DFT results

ordered Sn0.75Ge0.25O2 in Immm, orthorhombic by r2SCAN → calculated band gap 1.77 eV
K2NaAlAs2 in Ibam, orthorhombic by HSE06 → calculated band gap 1.95 eV
PbHf7(CN2)16 in C2 by r2SCANh → calculated band gap 2.38 eV
HgAl4P4Se in R3m, rhombohedral by r2SCAN+rVV10 → calculated band gap 1.38 eV